Simulation summary

monoclinic (P21/c) Hf0.5Zr0.5O2 with Ge on 6.25% of the cation sites, clamped to the polar phase's (001) plane at +1% biaxial strain, in its own lowest orientation, one quasi-random Hf15Zr15Ge2O64 cell / HSE06 on r2SCAN+rVV10 geometries (remark: not checked against measurements) / energy relative to the polar Pca21 film: -59.3 meV per formula unit